Calculated properties

According to HSE06 ΔSCF on r²SCAN+rVV10 geometries, a surface Hf atom (bonded to 6 O, and to N of the adsorbate; 1.1 Å below the adsorbate-free surface's top heavy atom) beside intact adsorbed HNMe2 on hydroxylated m-HfO2(001) slab with 7.6 bridge-bonded OH per nm² of surface (coverage 0.95 per nm²) (remark: its lab check passed, but had no case like this; its calibration, in a metal, may not carry over; less sure for a transition metal in a compound) has a core-level Hf 4f7/2 binding energy (from the vacuum level of the adsorbate-free surface, calibrated to one measured line) of 21.37 eV.